DFT results

With r2SCAN, we obtain for an Al atom occupying a Ga lattice site paired with an O vacancy defect in β-gallium(III) oxide (remark: Al_Ga–v_O(+2) has rearranged away from the named sites) a pair binding energy (Al_Ga (q = 0) + Vac_O (q = +2) -> (Al_Ga–Vac_O) (q = +2), positive if bound) of 0.03 eV.